Computed values

[LAK on r²SCAN geometries] amorphous InGaZnO4 of low density (5.53 g/cm³), O atom (bonded to 1 In, 1 Ga and 1 Zn; to 1 In, 1 Ga and 2 Zn without the defect; 2.80 Å from the defect) at an O vacancy (charge 0; the missing O was bonded to 2 In and 1 Ga; nearest metals In at 1.5 Å, In at 2.0 Å, Ga at 2.9 Å, Ga at 3.2 Å and In at 3.2 Å) (remark: such values missed their lab check; a learned potential made the glass): quadrupole coupling C_Q of ¹⁷O = 4.96 MHz